Computed values

[HSE06 with 50% exact exchange] Mg4ZnAl3Cr4S16 (space group P2/m), share: 50: HSE06 band gap with 50% exact exchange = 0.00 eV